DFT results

crystal & system & functional & remark & C_Q(¹⁷O) [MHz] & electric field gradient asymmetry parameter \\
\hline
low-density a-InGaZnO$_4$ (ρ = 5.24 g/cm³) & O atom (bonded to 1 In and 2 Ga at 1.84 to 2.13 Å), defect-free, quenched sample 3 & r2SCAN & such values missed their lab check; a learned potential made the glass & 4.79 & 0.54 \\